First-principles data

Q: What does HSE06 give for Pd replacing Au (next to 10 Au and 2 Ni) in Au7 Ni1 (Fm-3m) (1 in 28) (remark: doubtful)?
A: The D(E) averaged from about 0.4 eV below to about 0.4 eV above E$_{F}$ is 0.297 states/eV per atom.

Q: What does HSE12s give for MoNi2Si3 (Pmc21)?
A: The D(E) averaged from about 0.4 eV below to about 0.4 eV above E$_{F}$ is 0.171 states/eV per atom.

Task: estimate the rMS-RPBEl result for V substituting for Mn in MnFeCo3Ni3 (Pmmm) (1 in 4) (remark: doubtful).
Answer: D(E) averaged from about 0.4 eV below to about 0.4 eV above E$_{F}$ 0.786 states/eV per atom, spin polarization near the Fermi level -44.20 %, total spin magnetic moment of the cell 46.66 μ_B and maximum spin magnetic moment on a single atom 3.381 μ_B

Task: estimate the HSE06 result for a neutral H interstitial defect in Al1 C2 Ta2 Zr1 (P6$_{3}$/mmc) (48-atom cell) (remark: doubtful: the average over energy may be far from the value at the Fermi level itself, and can even change the other way).
Answer: D(E) averaged from about 0.4 eV below to about 0.4 eV above E$_{F}$ 0.231 states/eV per atom

Q: What does optB88-vdW give for Au3 La6 Pd9 Sb10 Si2 (P2) (far pair)?
A: The D(E) averaged from about 0.4 eV below to about 0.4 eV above E$_{F}$ is 0.378 states/eV per atom.

Q: What does HSE06 give for In5 Ti2 (P4/mbm)?
A: The D(E) averaged from about 0.4 eV below to about 0.4 eV above E$_{F}$ is 0.485 states/eV per atom.

Task: estimate the GGA-PBEsol result for Mo replacing vanadium in Rh3 V1 (Pm-3m) (1 in 8).
Answer: D(E) averaged from about 0.4 eV below to about 0.4 eV above E$_{F}$ 0.747 states/eV per atom

Q: What does r²SCAN give for Au1 Ca2 Sr1 (P4/mmm)?
A: The D(E) averaged from about 0.4 eV below to about 0.4 eV above E$_{F}$ is 0.838 states/eV per atom.

Q: What does LDA+SOC give for W substituting for V in AlB2-type VB2 (P6/mmm) (25% W)?
A: The D(E) averaged from about 0.4 eV below to about 0.4 eV above E$_{F}$ is 0.436 states/eV per atom.

Task: estimate the BEEF-vdW result for S replacing N (site 1 of 3) in Hf5 N5 Sc1 (P-1) (1 in 15).
Answer: D(E) averaged from about 0.4 eV below to about 0.4 eV above E$_{F}$ 0.346 states/eV per atom

Q: What does r²SCAN give for Sb replacing Si (site 1 of 3) in Ni3 Pt1 Si4 Y2 (P-4m2) (1 in 16)?
A: The D(E) averaged from about 0.4 eV below to about 0.4 eV above E$_{F}$ is 0.445 states/eV per atom.

Task: estimate the HSE06 result for BaCa3Al8 (P3m1).
Answer: D(E) averaged from about 0.4 eV below to about 0.4 eV above E$_{F}$ 0.404 states/eV per atom

Q: What does v2-sregTM give for a neutral H interstitial defect in Al1 Ba1 Cu1 Zn1 (R3m) (32-atom cell)?
A: The D(E) averaged from about 0.4 eV below to about 0.4 eV above E$_{F}$ is 0.500 states/eV per atom.

Task: estimate the r2SCAN+rVV10 result for a neutral Fe antisite on the Al site in Al2 Fe1 Ir2 Pd1 Ti2 (P-4m2) (32-atom cell).
Answer: D(E) averaged from about 0.4 eV below to about 0.4 eV above E$_{F}$ 0.468 states/eV per atom, spin polarization near the Fermi level 12.45 %, total spin magnetic moment of the cell 7.793 μ_B and maximum spin magnetic moment on a single atom 3.315 μ_B

Task: estimate the GGA-PBEsol result for Sn replacing Al (site 3 of 4) in Al8 Ca3 Y1 (P3m1) (1 in 24).
Answer: D(E) averaged from about 0.4 eV below to about 0.4 eV above E$_{F}$ 0.526 states/eV per atom

Task: estimate the optB88-vdW result for As replacing Sb (4-fold site) in Ba1 Pd2 Sb2 (P4/nmm) (1 in 12).
Answer: D(E) averaged from about 0.4 eV below to about 0.4 eV above E$_{F}$ 0.518 states/eV per atom

Q: What does TM give for CuTl2PbN6O12 (Fmmm)?
A: The D(E) averaged from about 0.4 eV below to about 0.4 eV above E$_{F}$ is 0.229 states/eV per atom and the maximum spin magnetic moment on a single atom is 0.002 μ_B.

Task: estimate the mBEEF result for Si replacing Ga (site 1 of 3) in Al3 Ga4 In1 La2 (P-4m2) (1 in 12).
Answer: D(E) averaged from about 0.4 eV below to about 0.4 eV above E$_{F}$ 0.458 states/eV per atom

Q: What does HISS give for Ag replacing Co in L10 CoPt (P4/mmm) (1 in 16)?
A: The D(E) averaged from about 0.4 eV below to about 0.4 eV above E$_{F}$ is 0.302 states/eV per atom, the spin polarization near the Fermi level is -33.45 %, the total spin magnetic moment of the cell is 38.84 μ_B and the maximum spin magnetic moment on a single atom is 2.508 μ_B.

Q: What does r²SCAN give for a neutral Zn vacancy defect (8-fold site) in Mg1 Y3 Zn4 (R-3m) (32-atom cell)?
A: The D(E) averaged from about 0.4 eV below to about 0.4 eV above E$_{F}$ is 0.625 states/eV per atom.

Task: estimate the SOGGA11 result for Cu replacing Rh in B1 Ba1 Rh1 (P4/nmm) (1 in 8).
Answer: D(E) averaged from about 0.4 eV below to about 0.4 eV above E$_{F}$ 0.678 states/eV per atom

Task: estimate the r2SCAN+D3(BJ)-ATM result for Sr replacing Ba in Au4 Ba1 Bi1 (F-43m) (25% Sr).
Answer: D(E) averaged from about 0.4 eV below to about 0.4 eV above E$_{F}$ 0.302 states/eV per atom

Q: What does optB86b-vdW give for As4 Au1 La2 Ni3 (P-4m2)?
A: The D(E) averaged from about 0.4 eV below to about 0.4 eV above E$_{F}$ is 0.461 states/eV per atom.

Q: What does r2SCAN+D3(BJ) give for V6RuPd (Pm-3)?
A: The D(E) averaged from about 0.4 eV below to about 0.4 eV above E$_{F}$ is 0.871 states/eV per atom.

Q: What does AM05+U give for a neutral O interstitial defect in Mo6 Ta5 W1 (Immm) (24-atom cell)?
A: The D(E) averaged from about 0.4 eV below to about 0.4 eV above E$_{F}$ is 0.565 states/eV per atom.

Task: estimate the GGA-PBEsol result for a neutral Bi antisite on the Ge site in Bi2 Ge1 Te1 Y4 (P2/m) (32-atom cell).
Answer: D(E) averaged from about 0.4 eV below to about 0.4 eV above E$_{F}$ 0.227 states/eV per atom

Task: estimate the r²SCAN result for a neutral Ni antisite on the Al site in Al2 Cu1 Ir2 Ni1 Zr2 (P-4m2) (32-atom cell).
Answer: D(E) averaged from about 0.4 eV below to about 0.4 eV above E$_{F}$ 0.635 states/eV per atom

Task: estimate the rVV10 result for Ge2 Sb1 Se3 (P2$_{1}$/m).
Answer: D(E) averaged from about 0.4 eV below to about 0.4 eV above E$_{F}$ 0.240 states/eV per atom

Task: estimate the r²SCAN result for SrMg4AgZn2 (R-3m).
Answer: D(E) averaged from about 0.4 eV below to about 0.4 eV above E$_{F}$ 0.397 states/eV per atom

Q: What does r2SCAN+SOC give for Ga1 Pt1 Zr1 (P-62c)?
A: The D(E) averaged from about 0.4 eV below to about 0.4 eV above E$_{F}$ is 0.338 states/eV per atom.

Task: estimate the N12 result for N2 Pd9 Te16 (R3m) (far pair).
Answer: D(E) averaged from about 0.4 eV below to about 0.4 eV above E$_{F}$ 0.567 states/eV per atom

Task: estimate the r²SCAN result for Os replacing Fe (next to 4 Hf and 4 Zr) in Fe4 Hf3 Zr1 (P4/mmm) (1 in 16).
Answer: D(E) averaged from about 0.4 eV below to about 0.4 eV above E$_{F}$ 0.499 states/eV per atom